crystal, system, functional, strain energy per atom [meV atom⁻¹], uniaxial stress σ (positive in tension) [GPa]
tetragonal barium titanate, [001] axis strained uniaxially by +1%, DFT-PBEsol, 0.277, 0.894